[r²SCAN] MgGa2GeP4 (space group I-4): volume = 21 Å³/atom